First-principles data

With PBEsol, we obtain for Ti2SeS (P-6m2) (1 + 1 superlattice) a density of states within about 0.4 eV of the Fermi energy of 0.578 states/eV per atom. Calculations on PtZnO2 (R-3m) with MS-B86bl yield a density of states within about 0.4 eV of the Fermi energy of 0.622 states/eV per atom. With r²SCAN-L, we obtain for AlSnGaNi2 (P2/c, no. 13) (2 + 2 superlattice) a density of states within about 0.4 eV of the Fermi energy of 0.255 states/eV per atom. Calculations on Y4N (C2/c) with r2SCAN yield a density of states within about 0.4 eV of the Fermi energy of 1.064 states/eV per atom.